DFT results

germanium (100)-(2×1) surface with one SH group and one hydrogen atom per dimer and the groups lined up on one side of the row, band of the Hf-N stretch of N bonded to two C and Hf (mixed with the rock of CH3 bonded to N; symmetric N-C stretch of CH3 bonded to N; 2 modes per cell) at the reacting site after the step S-H* + Hf(NMe2)4 → S-Hf(NMe2)3* + HNMe2, 1.3 nm² supercell
functional: DFT-PBEsol
remark: the product may have lower forms
ω_harm (intensity-weighted mean): 528 1/cm

In-Ga-O in the amorphous phase (In:Ga at. ratio 2:1), O atom (bonded to 3 In and 1 Ga; 3.71 Å from the defect) at an O vacancy holding one H (charge -1; as H on metal; the missing O was bonded to 2 In and 1 Ga; nearest metals In at 1.6 Å, Ga at 1.8 Å, In at 2.2 Å, In at 3.5 Å and In at 3.5 Å)
functional: HSE06 on r²SCAN geometries
remark: such values missed their lab check; a learned potential made the glass; it may ionize in a larger cell; metals trap two of the electrons, and in HSE06 such forms are almost never as stable as charge +1
¹⁷O quadrupolar coupling constant C_Q: 1.92 MHz

single Mg impurity atom in glassy SiOₓ with x = 1.75, charge state 0, averaged over the lowest-energy site in each cell
functional: HSE06 on r²SCAN geometries
remark: not checked against measurements; the glass is a bond-switching model
solution energy relative to a free Mg atom: -0.52 eV

regular O atom near the interface of SiO2 on 4H-SiC(1-100), 1.3 Å into the amorphous SiO2 from interface 2, total charge +1, reaction: H in a bond of the channel → H on the interface's O
functional: r²SCAN + harmonic transition-state theory
remark: one path at one site in one model; the bonds that change differ from those named; only H's modes are counted; no tunnelling; not checked against measurements
KIE (k_H/k_D) of the forward reaction at 125 °C: 2.9
KIE (k_H/k_D) of the forward reaction at 400 °C: 2.0
reverse H/D kinetic isotope effect at 125 °C: 4.0
reverse H/D kinetic isotope effect at 400 °C: 2.4

adsorbate-free Co(0001), C atom (in C2H6Ga; bonded to 3 H and Ga; one of 2 alike) of the adsorbed product of the step GaMe3 → GaMe2* + Me*, θ = 1.19 nm⁻²
functional: PBEsol ΔSCF on r²SCAN+rVV10 geometries
remark: not checked against measurements; the product may have lower forms
chemical shift ΔE_b of the C 1s core level, vacuum-referenced by adding the adsorbate-free surface's work function, relative to C bound to 3 H and Ga in an isolated Ga(CH3)3 molecule: -1.38 eV

bare Au(111), ordered monolayer of the alcohol C8H18O (R-OH → RO* + ½ H2, R = octyl), 4.58 molecules per nm², 1 per cell
functional: r²SCAN+rVV10 on rev-vdW-DF2 geometries
remark: not checked against measurements; without the herringbone reconstruction
grafting energy per molecule from the vapour onto the ungrafted surface (favourable when negative): 0.19 eV
bare-substrate work function: 5.25 eV

(101)-oriented alpha-cristobalite SiO2 with 4.9 Q3 Si-OH surface sites per nm², band of the rock of CH3 bonded to C (mixed with the Si-O stretch of O bonded to Al and Si; the 2nd highest in wavenumber of 5 such; 3 modes per cell) at the reacting site after the step O-SiMe3* + [AlMe2(OiPr)]2 → O-Al2Me3(OiPr)2* + SiMe4 (earlier: SiMe3(NMe2) binds at O-H and loses NMe2 as HNMe2), 1.6 nm² supercell
functional: r²SCAN+rVV10
remark: the product may have lower forms
assigned motion's contribution to the vibrational band: 39 %

Cu2O [Pn-3m], interstitial Mn, with the pure elements as reservoirs
functional: DFT-HSE06
remark: a lower state may be missing; the guest may have taken a host atom's site; a hybrid suits this metal reservoir poorly; not checked against measurements
defect formation energy at mid-gap: 1.35 eV
thermodynamically stable charge state at E_F = E_VBM + E_g/2: 1 e
E_f(q = +1, E_F = E_VBM): 0.34 eV
E_f(q = 0, E_F = E_VBM): 1.98 eV

trigonal yttrium oxyfluoride, Ir_Y defect
functional: DFT-HSE06
luminescence band width at 300 K for capture of an electron by the defect with charge 0: 0.77 eV

bare Rh(111) substrate, ordered monolayer of the carboxylic acid C12H24O2 (R-COOH → RCOO* + ½ H2, R = undecyl)
functional: optB88-vdW on rev-vdW-DF2 geometries
remark: this kind of calculation missed its lab check
most favourable monolayer density in terms of energy per molecule (of 4.02, 4.6 and 5.36): 4.02 molecules/nm²

bulk diffusion of O in Ir
functional: RPBE+D4
remark: the same calculation in r2SCAN missed its lab check
excess energy of O on a substitutional site over the most favorable O configuration there: 0.00 eV
E(O_i) − E(most stable O state there): 0.07 eV

HCO on CH3/Ru(0001) at a precoverage of 5.9 CH3/nm², 1.02 nm² surface supercell
functional: rev-vdW-DF2
remark: an adsorbed state may be short-lived
shortest C–Ru bond length between adsorbate and surface: 1.98 angstrom
shortest O–Ru bond length between adsorbate and surface: 2.17 angstrom
intra-adsorbate C–H bond length: 1.12 angstrom
intra-adsorbate C–O bond length: 1.27 angstrom

NbSi2 (niobium disilicide) [P6222], sodium interstitial migration
functional: PBEsol on r²SCAN geometries
remark: not checked against measurements
E_m along [001]: 0.67 eV
migration barrier in all three dimensions: 1.31 eV
highest saddle-point energy along the Na diffusion path relative to bulk Na: 6.95 eV

a shorted capacitor of polar (Pca21) Hf0.5Zr0.5O2 (001) between Ta-ended TaN(111) electrodes, 8 cation planes thick, ordered alloy, rock-salt TaN strained to fit the film, abrupt single-domain model, polarization counted from cubic fluorite, with 1/2 O removed and 1/2 F added for each outermost cation at its top interface, polarized toward the top interface
functional: PBEsol on r²SCAN+rVV10 geometries
remark: not checked against measurements; an electrode reconstructed
internal electric field along the film normal (positive along the polarization): 3.6 MV/cm

3C-SiC (F-43m) with O on 6.25% of the Si sites (3.0×10²¹ cm⁻³), periodic array of neutral dopants, at the undoped r2SCAN lattice, second-lowest competing form, site symmetry -43m
functional: DFT-r2SCAN
remark: not checked against measurements
energy relative to the lowest-energy form with site symmetry mm2: 0.55 eV
interatomic distance from O averaged over its first nearest neighbors (1NN): 1.946 angstrom
off-centre displacement of oxygen: 0.00 angstrom

shorted FeCAP made of (001)-oriented Pca21 Hf0.5Zr0.5O2 and W(110) electrodes, 8 cation planes thick, ordered alloy, bcc W strained to fit the film, abrupt single-domain model, polarization counted from cubic fluorite, with Zr in place of all the outermost cations at its top interface, polarized away from the top interface, at the interface that the polarization points away from
functional: r²SCAN+rVV10
remark: not checked against measurements
interplanar distance from the film's interfacial cation layer to the nearest electrode plane: 2.81 angstrom
vertical buckling in the electrode's terminating layer at the interface: 0.24 angstrom
Bader charge summed over the near half of the electrode, per interface area: 3.27 e/nm²
average net Bader charge of the outermost O in the film: -1.26 e
maximum height of the film's O atoms above its outermost cation plane: 1.51 angstrom

ZrCl4 adsorbed on TiN(111), with a full layer of F in the places of the next N, coverage 1.08 per nm², intact
functional: vdW-DF2
remark: not checked against measurements; an idealized termination; at best metastable, as a reacted form is lower in r2SCAN+rVV10
energy of adsorption, negative when adsorption is favorable: -0.42 eV

Ga2O3(s) [C2/m], etch reaction 1/2 Ga2O3(s) + 3 HCl(g) + 2 CH3CN(g) → GaCl3(CH3CN)2(g) + 1.5 H2O(g)
functional: ωB97M-V//r²SCAN+rVV10
remark: only r2SCAN+rVV10 has a lab check's verdict
overall reaction energy per atom removed: -1.10 eV

Dy2O3 [Ia-3], interstitial Ag
functional: r²SCAN with HSE06 band edges
remark: a lower state may be missing; the guest may have taken a host atom's site; less sure for a partly filled d or f shell; the carriers may be the host's own; the host's gap may be too narrow
E(-/+) - E_VBM: 4.29 eV
E_CBM - E(-/+): 1.17 eV

H/Si(100)-(2×1) at 1 ML coverage (one H on each dimerized Si), band of the C-H stretch of CH bonded to two C and Hf (8 modes per cell) at the reacting site after the step Si-H* + Hf(MeCp)2Me(OMe) → Si-Hf(MeCp)2(OMe)* + CH4, 1.2 nm² supercell
functional: rev-vdW-DF2
remark: the product may have lower forms
mean length of the bonds involved in the stretch: 1.090 angstrom

added Ni atom in a-ZrO2, in charge state +2, E_F = (E_VBM + E_CBM)/2, averaged over the most favourable site per cell
functional: r²SCAN+rVV10 on r²SCAN geometries
remark: not checked against measurements; a learned potential made the glass
E_sol vs. bulk Ni: -0.30 eV
solution energy relative to a free Ni atom: -5.15 eV

Sb2Te3 (antimony telluride), knocked-on antimony atom, tetradymite, 140-atom cell, T = 0 K, lattice relaxed with r2SCAN+rVV10, knock-on atom with 6 Te neighbours, launched along [-0.38 -0.62 1 0.15], 31° from pointing straight at a bonded neighbour, 1.5 Å miss distance from the Te atom 2.6 Å ahead, one MD trajectory, recoil energy 7.57 eV
functional: RPBE on r²SCAN geometries
remark: not checked against measurements
trajectory's peak potential energy above that of the defect-free crystal: 5.53 eV

SiC (silicon carbide) [F-43m], substitutional Mo on the Si site at the Si-core 90° Shockley partial, Burgers vector 1/6⟨112⟩, line along ⟨110⟩, glide plane (111), core structure: glide set, with the double-period reconstruction, one defect per 12.3 Å of line
functional: HSE06 on r²SCAN geometries
remark: not checked against measurements
equilibrium charge state q at the dislocation core for E_F = E_VBM + E_g/2: 1 e
stable q (bulk site, E_F − E_V = E_g/2): 1 e
Fermi level above the bulk VBM at which the defect at the core changes between charge states +1 and 0: 1.16 eV
charge transition level ε(+2/+1) in the bulk, relative to the VBM: 0.61 eV
charge transition level ε(+1/0) in the bulk, relative to the VBM: 1.27 eV

Sn(CH3)3F + HF → Sn(CH3)2F2 + CH4 (gas-phase protonolysis)
functional: ωB97M-V//ωB97X-D3(BJ)
Eckart transmission coefficient for the highest-energy transition state at 100 °C: 2.2
Eckart transmission coefficient for the highest-energy transition state at 200 °C: 1.6
Eckart transmission coefficient for the highest-energy transition state at 300 °C: 1.4
Eckart transmission coefficient for the highest-energy transition state at 400 °C: 1.3

O diffusion along the coincidence interface of Rh(111) with β-Si3N4(0001), matched at 25:3 surface cells, rotated by 30°, Si3N4 strained by 2% and 2%
functional: DFT-r2SCAN
remark: this method missed its lab check; an idealized interface; metastable, as the host can rebuild around the defect
segregation energy, E_seg, with respect to the most stable bulk site in Rh (negative for attraction): -2.76 eV

In-Zn-O in the amorphous phase (In:Zn at. ratio 1:1), In atom (bonded to 5 O; to 6 O without the defect; 2.83 Å from the defect) at an O vacancy with one H 2.0 Å away (charge -1; as H on metal; the missing O was bonded to 3 In and 1 Zn; the metals nearest to the vacant site are Zn at 1.5 Å, In at 2.0 Å, In at 2.3 Å, In at 2.8 Å and In at 3.0 Å)
functional: HSE06 on r²SCAN geometries
remark: such values missed their lab check, which had only other elements; a learned potential made the glass; it may ionize in a larger cell; metals trap two of the electrons, and in HSE06 such forms are almost never as stable as charge +1
¹¹⁵In quadrupolar coupling constant C_Q: 187 MHz

CH3CH2I* → CH2CH2I* + H* on ethylbenzene-precovered Mo(110) (1.7 molecules/nm²), 1.75 nm² cell, PhEt: ethylbenzene
functional: harmonic transition-state theory on r²SCAN+rVV10//rev-vdW-DF2
remark: the same calculation in rev-vdW-DF2 missed its lab check on clean surfaces' barriers; the layer rearranges into a higher form than its reference, and a lower one may exist; the search may have missed a lower arrangement of the layer; the saddle is mainly another motion than the bond's breaking; may be too fast, as any rise to the separated fragments isn't counted; a reactant or product has no intact minimum; further bonds break past the saddle
base-10 logarithm of the forward reaction rate constant in s⁻¹ at 200 °C: 10.5
base-10 logarithm of the forward reaction rate constant in s⁻¹ at 300 °C: 10.8
base-10 logarithm of the forward reaction rate constant in s⁻¹ at 400 °C: 11.0

wurtzite AlN [P63mc], Ca on Al's site next to S on N's site, in its lowest form at each charge
functional: DFT-r2SCAN
remark: not checked against measurements
relaxation volume in charge state +1 with the Fermi level at the valence band maximum: 23.8 Å3
relaxation volume of the defect with charge +1, electron chemical potential at the CBM: 30.6 Å3
strain derivative of the defect formation energy, dE_f/dε, for biaxial tension in the (001) plane, q = +1, E_F at the VBM: -444 meV/%
minimum ∂E_form/∂ε over orientations, uniaxial tension along [100] with lateral relaxation, charge state +1, Fermi level at E_v: -163 meV/%
maximum strain derivative of the defect formation energy over orientations, uniaxial tension along [100], charge state +1, Fermi level at the VBM: -150 meV/%

Zn-S bond breaking by HBr(aq) in ZnS modeled as a Zn(OH)(H2O)2-SH cluster, direct reaction with 1 M pre-associated etchant without forming an adduct, 3 extra explicit solvent waters
functional: ωB97M-V/SMD//B3LYP-D4
remark: this method missed its lab check; includes the metal's uptake of water; the metal may hold too few waters
reactant complex (RC) electronic energy relative to infinitely separated reactants: -132.0 kJ/mol
electronic energy of the transition state relative to the separated reactants (Zn-Br forms and Zn-S breaks): -84.3 kJ/mol
E_elec(PC) rel. to isolated reactants: -88.4 kJ/mol

YAG (YAG) [Ia-3d], Fe_i defect
functional: r²SCAN with HSE06 band edges
remark: a lower state may be missing; an unsure finite-size correction; such peaks were too low in GaN
PL band maximum ħω_max for radiative capture of a CBM electron in charge state +3: 2.98 eV

monoclinic zirconia, Sc_Zr–Nb_Zr center, charge -1, spin 1/2, about C1 symmetry, nucleus: O with 1 Nb at 1.96 Å, 1 Sc at 2.11 Å and 1 Zr at 2.12 Å, 1.96 Å from the atom with the most spin
functional: DFT-HSE06
¹⁷O Fermi contact term: 4.02 MHz
uniaxial hyperfine constant b of the oxygen-17 nucleus (A∥ = a + 2b): -4.66 MHz
electric quadrupole interaction constant eQV_zz/h of O-17: 1.67 MHz
EFG asymmetry (V_xx − V_yy)/V_zz: 0.41
net spin within the atom's Voronoi cell: 0.027 electrons
s contribution to the site's PAW-sphere spin magnetisation: -0.001 electrons

Pca21-phase HfO2 with strontium on 3.12% of its cation sites, 1.56% of its O sites vacant to compensate and a further 1.56% vacant without compensation, fully relaxed (zero stress), one Hf31SrO62 SQS realization, single ferroelectric domain, Voigt axes 1 ∥ long lattice vector and 3 ∥ P counted from fluorite
functional: DFT-PBEsol
remark: not checked against measurements
piezoelectric tensor element e33: -1.39 C m⁻²
piezoelectric tensor element e31: -1.30 C m⁻²
piezoelectric tensor element e32: -1.39 C m⁻²
piezoelectric tensor element e15: -0.19 C m⁻²
piezoelectric tensor element e24: 0.64 C m⁻²